Simulation summary

[PBEsol] Hf5Rh4Cu [P4/mmm], (110) surface plane, 6.9 Å film: density of states within about 0.2 eV of the Fermi energy = 0.645 states/eV per atom
[r²SCAN+D3(BJ)] Y2PtTe [R-3m]: density of states within about 0.2 eV of the Fermi energy = 0.562 states/eV per atom, mean magnitude of the group velocity on the Fermi surface = 3.508 10⁵ m/s
[HSE06] Mg2CuAl [P63/mmc], (0001) surface plane, 12.6 Å film: density of states within about 0.2 eV of the Fermi energy = 0.295 states/eV per atom
[AM05] VCu2 [I4/mmm], (100) surface, 8.8 Å film: density of states within about 0.2 eV of the Fermi energy = 0.823 states/eV per atom, near-EF spin polarization = -8.15 %, highest spin magnetic moment among all atomic sites = 1.584 μ_B
[r2SCAN] Co3Ga2Al2 [R-3m]: density of states within about 0.2 eV of the Fermi energy = 0.691 states/eV per atom, G_Hill = 75.96 GPa, VRH Young's modulus = 197.1 GPa, elastic constant C11 = 300.0 GPa, elastic constant C12 = 106.9 GPa, elastic constant C13 = 83.93 GPa
[r²SCAN+D4] alpha-UB2C, (001) surface plane, 4.1 Å film: density of states within about 0.2 eV of the Fermi energy = 1.062 states/eV per atom
[r2SCAN] HfPd3, slab model of the (0001) surface, about 12 Å thick: density of states within about 0.2 eV of the Fermi energy = 0.214 states/eV per atom
[N12] MgY4In3 [I4/mmm], (100) surface plane, 10.5 Å film: density of states within about 0.2 eV of the Fermi energy = 0.873 states/eV per atom